RuMoV₂ (P4/mmm), substitutional Ir on the Ru site, 1 in 8 by GAM → near-Fermi-level density of states (DOS, window half-width ≈ 0.4 eV) 0.700 states/eV per atom